compound	symmetry	case	functional	remark	result
Sr₄Zn₃Ga	Pmm2	-	HSE06 hybrid DFT	-	density of states within about 0.4 eV of the Fermi level 0.663 states/eV per atom
CaYPt₄Sn₂	P6̄m2	-	HSE06 hybrid DFT	-	density of states within about 0.4 eV of the Fermi level 0.409 states/eV per atom
Ba₂NiO₄	I4/mmm	K_Ba, 10% K	v2-sregTM	-	density of states within about 0.4 eV of the Fermi level 0.809 states/eV per atom; spin polarisation near the Fermi level -32.47 %; net spin moment of the cell 4.584 μB; largest spin moment on one atom 0.543 μB
FeCo2Ni	P3m1	Zn substituting for Co (site 2 of 6), 16.7% Zn	MS0	-	density of states within about 0.4 eV of the Fermi level 0.787 states/eV per atom; spin polarisation near the Fermi level -49.89 %; net spin moment of the cell 17.71 μB; largest spin moment on one atom 2.686 μB
YbPb	P4/mmm	neutral Pb vacancy, 32-atom cell	BEEF-vdW	doubtful	density of states within about 0.4 eV of the Fermi level 0.448 states/eV per atom
GaGeSb	P3̄m1	-	DFT-LDA	-	density of states within about 0.4 eV of the Fermi level 0.106 states/eV per atom
La₆As₂SeS₃	C2/m	neutral S_As, 36-atom cell	HSE06 hybrid DFT	-	density of states within about 0.4 eV of the Fermi level 0.380 states/eV per atom
Y2Pd6PS7	I222	middle pair	r2SCAN meta-GGA	-	density of states within about 0.4 eV of the Fermi level 0.237 states/eV per atom
AuAg₂GeSe₄	I4̄	Cd_Ag (site 2 of 2), 1 in 8	HSE06 hybrid DFT	-	density of states within about 0.4 eV of the Fermi level 0.406 states/eV per atom
TaC	P63/mmc	neutral C interstitial, 36-atom cell	r2SCAN meta-GGA	-	density of states within about 0.4 eV of the Fermi level 0.352 states/eV per atom
MnAl6	Cmcm	-	MGGAC	-	density of states within about 0.4 eV of the Fermi level 0.245 states/eV per atom
PdAl	P2₁3	As_Pd, 1 in 16	HSE06 hybrid DFT	-	density of states within about 0.4 eV of the Fermi level 0.182 states/eV per atom
TaIr₂Cu	P4/mmm	neutral V_Cu, 32-atom cell	HSE06 hybrid DFT	-	density of states within about 0.4 eV of the Fermi level 0.159 states/eV per atom
Nb₂Mo₃	R3̄m	-	GGA-PBEsol	-	density of states within about 0.4 eV of the Fermi level 0.570 states/eV per atom
ZrPt₆Sn	P4/mmm	Si_Sn, 1 in 4	HSE06 hybrid DFT	-	density of states within about 0.4 eV of the Fermi level 0.220 states/eV per atom
Ti₅Nb	P2/m	-	GGA-PBEsol	doubtful: it relaxed to a cell whose proportions differ from the given one's by over 8%	density of states within about 0.4 eV of the Fermi level 1.528 states/eV per atom